[DFT-PBEsol] Au1 C1 Zr2 (R-3m): c13 = 124.8 GPa, c33 = 244.4 GPa, c44 = 76.37 GPa, Drude plasma energy ħω_p averaged over directions = 3.770 eV, ħω_p,ab = 4.015 eV, ωp ∥ c = 3.226 eV